DFT results

formula, symmetry, functional, remark, result
K3BiBr6, P21/c, DFT-HSE06, -, calculated lowest direct bandgap 4.51 eV; calculated band gap with SOC 3.35 eV; calculated smallest direct gap including spin–orbit coupling (SOC) 3.42 eV
double perovskite Ba2NiMoO6, -, GW (G0W0 from r²SCAN), -, calculated lowest direct bandgap 2.98 eV; quasiparticle renormalization factor Z at the VBM 0.66; Z_CBM 0.75
half-Heusler TiNiPb, #216, DFT-HSE06, -, calculated lowest direct bandgap 1.49 eV; calculated band gap with SOC 0.44 eV; calculated smallest direct gap including spin–orbit coupling (SOC) 1.21 eV
KP5, #26, r²SCAN+rVV10, -, calculated lowest direct bandgap 1.50 eV
In2SiF6, #225, DFT-r2SCAN, -, calculated lowest direct bandgap 4.09 eV
BaGa2As2O7, #155, DFT-HSE06, -, calculated lowest direct bandgap 5.55 eV; calculated band gap with SOC 5.40 eV
C13H13N3O3, #2, r²SCAN+rVV10, -, calculated lowest direct bandgap 1.39 eV
CaNi(CO3)2, R-3, DFT-HSE06, -, calculated lowest direct bandgap 5.71 eV
NaOsH2Cl8, #12, DFT-HSE06, -, calculated lowest direct bandgap 2.06 eV
TlSmSe2, #166, GW (G0W0 from r²SCAN), 4f levels left out, calculated lowest direct bandgap 3.22 eV; quasiparticle renormalization factor Z at the VBM 0.79; Z_CBM 0.79; calculated band gap with SOC 2.23 eV; calculated smallest direct gap including spin–orbit coupling (SOC) 3.05 eV
Gd2GeO4(CO3), P-1, DFT-HSE06, -, calculated lowest direct bandgap 6.13 eV
Tutton salt Cs2Ni(SO4)2·6H2O, -, DFT-HSE06, -, calculated lowest direct bandgap 6.48 eV